rhombohedral Cu4Al3 in R-3
functional: DFT-r2SCAN
V/N: 13 Å^3/atom

tetragonal Co14Ni in P42/mnm
functional: DFT-r2SCAN
calculated E_gap: 0.0 eV

KIO4 in I41/a
functional: DFT-HSE06
magnetic moment per atom: 0.0 μB per atom

dolomite-type barium titanium borate(0001) surface
functional: DFT-r2SCAN
surface energy σ: 0.7 J m-2

monoclinic NaGa(SeO4)2 in C2/m
functional: G0W0@r2SCAN
calculated fundamental band gap from G₀W₀: 6.10 eV

hexagonal KSnAs(0001) surface in P63mc
functional: DFT-r2SCAN
surface energy σ: 0.4 J m-2

monoclinic Ti3N2(30-1) surface in C2/m
functional: DFT-r2SCAN
WF: 3.3 eV

triclinic MoIn3Al8Sb12(1-11) surface in P1
functional: r2SCAN+rVV10
surface energy σ: 0.8 J m-2

cubic BaSrMgTeO6 in F-43m
functional: an optimally tuned hybrid (PBE-based, with a spin-orbit correction)
calculated smallest vertical gap minus fundamental gap at the optimally tuned hybrid level: 0.00 eV

AgMg2InS4 in Pmn21, carriers: holes
functional: DFT-HSE06
hole mass mh along the lowest-mass direction with the HSE06 hybrid functional: 0.70 m_0
maximum effective mass of holes over all directions with the HSE06 hybrid functional: 5.83 m_0
assured valence-band density of states effective mass at the HSE06 level: 2.16 m_0
valence-band Nv*K* at the HSE06 level: 1.6
assured hole Fermi surface complexity factor (HSE06): 1.6
HSE06 minimum direct VB1–VB2 splitting near the VBM: 0.05 eV

Ag2MgSiSe3S in Cm
functional: DFT-r2SCAN
modulus of elasticity in shear: 16 GPa
modulus of elasticity: 43 GPa

triclinic Rb2PbO2 in P-1
functional: r2SCAN+rVV10
magnetic moment per atom: 0.0 μB per atom

orthorhombic BaLaAuS3 in Pnma
functional: DFT-HSE06
calculated E_gap: 2.3 eV

Ga2Si2O7 in C2/c
functional: r2SCAN, harmonic
lowest optical phonon frequency ω_opt(Γ) in r2SCAN (< 0 if imaginary): 123 cm⁻¹
r2SCAN wavenumber of the highest optical mode at Γ excluding the non-analytical term: 1121 cm⁻¹
lowest wavenumber of the cell-doubling phonons calculated with r2SCAN (negative if imaginary): 78 cm⁻¹
largest-magnitude imaginary frequency in the r2SCAN phonon spectrum (shown as negative, 0 if none): 0 cm⁻¹
maximum phonon energy ħω_max (r²SCAN): 1168 cm⁻¹
mode-averaged phonon frequency ω_avg from the r2SCAN meta-GGA: 488 cm⁻¹

orthorhombic YZr4N6(001) surface in Cmcm
functional: learned potential, on a structure that it relaxed and DFT didn't
MLIP adsorption energy of CO at the MLIP-relaxed geometry, without DFT relaxation: -1.66 eV

Ir5Ge7 in I4mm
functional: DFT-r2SCAN
mass density: 12.34 g/cc
decomposition energy (negative if stable): 67 meV/atom
E_coh: 5.50 eV/atom
density of states at the Fermi level: 0.44 per eV per atom

cubic Ir2MnGa in Fm-3m
functional: DFT-r2SCAN
V/N: 14 Å^3/atom

tetragonal SmNi2P2 in I4/mmm
functional: DFT-r2SCAN
ΔEf: -1.1 eV/atom

orthorhombic InSbS3 in Pnma
functional: HSE06+D3
calculated minimum direct band gap: 2.16 eV
calculated band gap including spin-orbit coupling: 2.01 eV
mass density: 4.92 g/cc
decomposition energy (negative if stable): -12 meV/atom

hexagonal YHf2B6(21-31) surface in P6/mmm
functional: DFT-r2SCAN
surface energy σ: 2.8 J m-2

tetragonal ordered Hg0.2Zn0.8S in I-4
functional: r2SCAN+rVV10
mass density: 5.06 g/cc
decomposition energy (negative if stable): 13 meV/atom
E_coh: 3.10 eV/atom

hexagonal Fe3Al2Ge in P63/mmc
functional: DFT-r2SCAN
mass density: 6.23 g/cc
decomposition energy (negative if stable): 52 meV/atom
E_coh: 4.32 eV/atom
density of states at the Fermi level: 0.33 per eV per atom

orthorhombic IrAl2(201) surface in Pnma
functional: DFT-r2SCAN
surface energy σ: 1.8 J m-2

monoclinic Ag2CdGeSeS3(010) surface in Cm
functional: the study of adsorption in HSE06 (starting from r2SCAN's structures)
CO adsorption energy (HSE06): -0.23 eV